Calculated properties

We ran DFT-HSE06 on orthorhombic magnesium lanthanum oxide MgLa₂O₄ (space group Imma, no. 74) (on the lattice of MgY2O4) and found that its calculated electronic band gap is 3.7 eV. When ScSeF (space group C2/m) is calculated with evGW@r2SCAN, the calculated electronic band gap is 4.0 eV. When chalcopyrite zinc silicon nitride is calculated with DFT-PBEsol, the calculated electronic band gap is 3.2 eV. When tetragonal HfTiO₄ (hafnium titanate) (space group I4₁md, no. 109) (+3.6% uniaxial strain along [001], other dimensions held) is calculated with DFT-PBEsol, the calculated electronic band gap is 2.3 eV. When HfTiO4 (orthorhombic, Pbcn) is measured, the optical gap is 3.42 eV (film, as deposited, indirect allowed transition, XPS Hf:Ti 0.48:0.52, optical absorption). We ran DFT-PBEsol on tetragonal Ta₄Nb₃V intermetallic (space group P4/mmm, no. 123) and found that its calculated electronic band gap is 0.0 eV. We ran DFT-r2SCAN on monoclinic Na₃AgBr₃I (space group Cm, no. 8) and found that its calculated electronic band gap is 3.4 eV. When rhombohedral Ga₇P₂As₂Sb₃ (space group R3m, no. 160) is calculated with PBEsol+D3, the calculated electronic band gap is 0.0 eV. When rhombohedral LaAuPd₂ intermetallic (space group R3m, no. 160) is calculated with DFT-PBEsol, the calculated electronic band gap is 0.0 eV. When rhombohedral In₃Al₂As₃P₂ (space group R3m, no. 160) is calculated with PBE0, the calculated electronic band gap is 2.0 eV. When trigonal aluminum gallium phosphide AlGa₃P₄ (space group P3m1, no. 156) is calculated with GLLB-SC, the calculated electronic band gap is 2.4 eV. We ran DD-RSH-CAM on monoclinic Cs₂ZrBrCl₅ (space group Cm, no. 8) and found that its calculated electronic band gap is 6.4 eV. When cubic CrS₂ (chromium disulfide) (space group Pa3̄, no. 205) is calculated with TM, the calculated electronic band gap is 0.0 eV.